DFT results

crystal, space group, theory, splitting of the top two valence bands [eV]
triclinic F8 Ga1 Ge2 K1, P-1, r2SCAN+rVV10, 0.85
monoclinic Ga1 In1 Se2 Te2 Zn1, C2, r2SCAN+rVV10, 0.16